First-principles data

Within DFT (LDA), Co4RuWSi4 in Cmmm (remark: doubtful: the cell and its end members may not have kept one structure) is found to have an alloy formation enthalpy from the I4/mmm parent compounds Co2WSi2 and Co2RuSi2 of 15.88 meV per atom.